Task: estimate the PBE0-D3(BJ)/SMD//B3LYP-D4 result for the aqueous cleavage of the Si-Si bond of SiH2(OH)-SiH2BH3⁻ (a cluster model of boron-doped silicon) by OH⁻ (3 additional explicit H₂O, etchant at 1 mol L⁻¹, associative reaction path) (remark: this method missed its lab check; continuum solvation is poor at so high a charge; B3LYP-D4 and ωB97M-V disagree, so the saddle may be misplaced).
Answer: effective activation Gibbs energy at 25 °C (maximum rise above the lowest preceding minimum, reactants included) 94.5 kJ/mol and per-bond log10 TST rate (rate in s⁻¹) for 1 M etchant at T = 25 °C -3.8

Task: estimate the PBEsol at r2SCAN's lattice result for a pair made of substitutional Al and a H interstitial defect (Al_Si–H_i) in elemental silicon (Si) (charge 0, Cs symmetry, local vibrational mode: the highest of 2, mainly a stretch of Si-H) (remark: rough, as the stretch pulls hard on its neighbours).
Answer: ω_harm (64-site cell, 1 k-point) 1911 1/cm

Q: What does r2SCAN+rVV10 give for a C atom (bonded to H and 2 C, and to Si of the surface) of intact adsorbed pyrrole on clean C54-TiSi2(001) slab (at a coverage of 0.64/nm²) (remark: the thin slab distorts; the surface is metastable, as it has a lower form)?
A: The bond length d(C-H) is 1.10 angstrom, the C-C bond length (min) is 1.49 angstrom, the max. C-C bond distance is 1.53 angstrom, the C–Si bond length to the surface is 2.02 angstrom and the z coordinate relative to the highest non-hydrogen atom of the slab without adsorbate is 1.9 angstrom.

Q: What does ωB97X-D3(BJ) give for the reactant complex of the gas-phase reaction HfCpCl3 + SiF(OH)(OSiH3)2 → Hf(OSiF(OSiH3)2)CpCl2 + HCl (singlet; second reactant: a molecular model of a silanol beside a fluoride; surface modeled: silica)?
A: The H–Cl distance (bond formed in the reaction) is 2.33 angstrom and the Mayer bond order of the H–Cl bond formed in the reaction is 0.07.

Task: estimate the LAK on r2SCAN geometries result for an O atom (bonded to 2 In and 2 Zn at 1.97 to 2.16 Å) in amorphous InGaZnO4 generated with a cooling rate of 270 K/ps (defect-free, melt-quenched sample 4) (remark: such values missed their lab check; a learned potential made the glass).
Answer: ¹⁷O quadrupolar coupling constant C_Q -1.77 MHz

Q: What does r2SCAN+rVV10 give for a C atom (in C4H10Ga; bonded to 2 H, C and Ga; one of 2 alike) of reacted GaEt3 (split into C4H10Ga (on Ru) and C2H5 (on Ru)) on O-precovered Ru(0001) (0.25 ML, hcp sites, 2×2) (at a coverage of 0.99/nm²) (remark: other products may be lower)?
A: The bond length d(C-H) is 1.09 angstrom, the r(C-C) is 1.52 angstrom, the bond length d(C-Ga) is 2.01 angstrom and the z coordinate relative to the highest non-hydrogen atom of the slab without adsorbate is 2.2 angstrom.

Q: What does ωB97M-V//ωB97X-D3(BJ) give for gaseous CH2FCF3 (name: 1,1,1,2-tetrafluoroethane) (remark: the ion is at best metastable)?
A: The C 2p weight in the added electron's orbital for the strongly elongated anion is 64 %, the F 2p weight in the added electron's orbital for the strongly elongated anion is 30 % and the root-mean-square radius of the extra electron's orbital in the much stretched anion is 1.6 Å.

Q: What does ωB97M-V//ωB97X-D3(BJ) give for the gas-phase reaction InHBr2⁻ → InBr2⁻ + H (remark: not checked against measurements)?
A: The reaction energy for dissociation at 0 K is 1.28 eV.

Q: What does DD-PBE0 on HSE06 geometries give for a pair made of B substituting for Si and O substituting for C (BSi–OC) in 4H-carborundum (4H polytype, charge 0, spin 1/2, on the hexagonal site of C and the quasi-cubic site of Si, about Cs symmetry, nucleus: O with 3 Si at 1.83 to 1.85 Å, part of the defect, 2.79 Å from the atom with the most spin)?
A: The ¹⁷O Fermi contact term is -97.4 MHz, the A_dip(¹⁷O) (A∥ = A_iso + 2A_dip) is -1.23 MHz, the CQ(¹⁷O) is 6.43 MHz and the Voronoi spin population of the atom is 0.028 electrons.

Task: estimate the HSE06-D3(BJ)//r2SCAN+rVV10 result for the reaction GeH4(g) + Cl* → H* + GeH3Cl(g) (exchange with a surface group; the two bonds swap partners) at a surface Si atom on unrelaxed (coherent) Si0.5Ge0.5(001)-(2×1) layer with the in-plane lattice of Si, −2.0% strain, Cl-terminated surface (2.36 nm² slab cell) (remark: not checked against measurements; one random arrangement of the alloy).
Answer: reactant adsorption energy (negative if bound) -0.17 eV, E(separated products) − E(separated reactants) 0.27 eV, energy change from separated reactants to products still adsorbed on the surface 0.12 eV and energy of desorption of the gaseous product 0.15 eV

Task: estimate the PBE0-D3(BJ) result for the gas-phase reaction Ta(OEt)5 + H2S → Ta(OEt)4(SH) + EtOH.
Answer: size of the imaginary frequency along the reaction coordinate at the transition state 621 1/cm, transition-state S-H bond length (bond being broken) 1.511 angstrom, transition-state Ta-O bond length (bond being broken) 2.075 angstrom, TS O-H bond distance (bond being made) 1.385 angstrom and TS Ta-S bond distance (bond being made) 2.859 angstrom

Task: estimate the CCSD(T)//ωB97X-D3(BJ) result for the gas-phase reaction e + BiBr → Br⁺ + Bi + 2e (remark: not checked against measurements).
Answer: thermochemical reaction threshold ΔE(0 K) 14.15 eV

Task: estimate the RPBE//rev-vdW-DF2 result for the decomposition of surface-bound SiI2CH3 to surface-bound CH3 and SiI2 on silicon-terminated NbSi2(10-12) (remark: not checked against measurements; the surface itself rearranges).
Answer: ΔE_rxn (species adsorbed separately) -0.01 eV

Task: estimate the HSE06-D3(BJ)//r2SCAN+rVV10 result for the reaction O-Hf(NEtMe)3* + O3 → O-Hf(NEtMe)2(NMeCHMe-OOOH)* (oxidant's insertion; following O-H* + Hf(NEtMe)4 → O-Hf(NEtMe)3* + HNEtMe; the grafted Hf is bonded to one O and one OH of the surface) on alpha-cristobalite SiO2 (101) surface, single silanol coverage 4.9 /nm² (1.63 nm² slab cell) (remark: not checked against measurements; a higher saddle may lie on the way; a spin crossing wasn't calculated; an electron probably moves on adsorption; its electronic state is in doubt; one determinant describes ozone poorly; the surface has already gained unpaired spins).
Answer: transition-state energy relative to the adsorbed state 0.50 eV and overall barrier height, largest energy difference between any state and a later, higher one 0.50 eV

Q: What does PBEsol on rescaled r2SCAN geometries give for interstitial C in Cu (Fm-3m) (most stable site, C next to 6 Cu, C taken from CH4 with release of H2) (remark: the same calculation in r2SCAN missed its lab check on heats of solution)?
A: The heat of solution without zero-point correction is 3.93 eV and the energy of solution corrected for zero-point vibrations using r2SCAN frequencies is 3.38 eV.

Task: estimate the r2SCAN meta-GGA result for monoclinic HfO2, space group P21/c, doped with aluminum (12.5% of cation sites) and containing 3.12% compensating oxygen vacancies (σ = 0, single SQS configuration, Hf28Al4O62).
Answer: average clamped static dielectric constant 17.9, lowest principal static κ at fixed strain 14.6, middle principal static relative permittivity at fixed strain 19.4 and largest principal static εr at constant strain 19.7